First-principles data

compound, symmetry, functional, electron effective mass [electron masses]
CaGeS₄Sr, "P2₁/m, monoclinic", r2SCAN, 0.90
Cl₇In₂KSn₂, "Imm2, orthorhombic", r2SCAN+rVV10, 1.50
CsCa(N₃)₃·H₂O, "P-1, triclinic", r2SCAN, 2.40
NdCuMgSe3, P21/m, r2SCAN, 0.45